Calculated properties

VCaLiO$_4$ (space group Cmcm, #63) by r²SCAN -> nearest-neighbour bond length d(V–O) 1.69 Å, nearest-neighbour bond length d(Li–O) 2.04 Å, nearest-neighbour bond length d(Ca–O) 2.33 Å